Simulation summary

formula & system & functional & remark & result \\
\hline
gas-phase dissociation iPr-fmd → CH3CHNCHNCH(CH3)2 + CH3 & parent molecule: the neutral radical of the N,N'-diisopropylformamidinato ligand & ωB97M-V//ωB97X-D3(BJ) & not checked against measurements & dissociation energy at 0 K 1.11 eV \\
aqueous cleavage of the Si-O bond of Si(CH3)3-OSiH3 (a cluster model of a low-k organosilicate) by HF with acetic acid & direct reaction with 1 M pre-associated etchant without forming an adduct, 3 extra explicit solvent waters & r2SCAN-D4/SMD//B3LYP-D4 & this method missed its lab check; the change with temperature is unreliable & log10(k_Eyring/s⁻¹) per bond at 80 °C with 1 mol/L pre-associated etchant -2.3 \\